compound; symmetry; case; method; result
ZrCrAu₈; P4/m; constrained to the ZrTiAu₈ lattice; PBEsol+DMFT; "maximum dynamically screened moment of a d shell in the paramagnetic state 4.328 Bohr magnetons; maximum equal-time d-shell moment 4.415 Bohr magnetons"
YCoGe; P4/nmm; -; PBEsol+DMFT; "maximum dynamically screened moment of a d shell in the paramagnetic state 0.303 Bohr magnetons; maximum equal-time d-shell moment 1.447 Bohr magnetons; quasiparticle mass enhancement 1/Z 1.316"